Task: estimate the transition-state theory on r2SCAN+rVV10 (no better than guessing on published processes) result for the initial uptake of bis(cyclopentadienyl)ruthenium after the inhibitor bis(dimethylamino)dimethylsilane (100 Pa; a full layer wherever it stays) on clean ruthenium (0001) versus OH-terminated amorphous SiO2 (4.1 OH/nm²) (under 10 Pa of precursor) (remark: this method missed its lab check on sticking probabilities; first steps on ideal surfaces, not a film's selectivity; one patch of a glass that a learned potential made; the slab has a lower form; this approach missed its lab check on selectivity; uptake on Ru(0001) may be too high; uptake on SiO2 may be too high).
Answer: orders of magnitude by which uptake on Ru(0001) is faster than on SiO2 at 150 °C 16.7, orders of magnitude by which uptake on Ru(0001) is faster than on SiO2 at 250 °C 13.3 and orders of magnitude by which uptake on Ru(0001) is faster than on SiO2 at 350 °C 11.2